Calculated properties

Compound; Space group; Case; Theory; Average volume per atom [Å³ per atom]
CdAlGaSe3Te; P1; -1.5% biaxial strain in the (100) plane; SOGGA; 26.1
SrCaIr₂Fe₂Ge₄; C222; -; HSE06 hybrid DFT; 18.4
LaY₄Ta₂O₁₂; Cm; -; HSE06 hybrid DFT; 13.8
MgCaS2; R-3m; -; PET-OMat-S (machine-learned potential); 20.5
Au₃Ag₂; C2/m; ε_biax = +1.2% in the (001) plane; EAM (force field); 16.9
Ba₂YO₄; I4/mmm; -; GGA-PBEsol; 17.9
Sc2InN3; Immm; -; DFT-LDA; 11.4
Cd6PtAg; Amm2; -; DFT-LDA; 19.2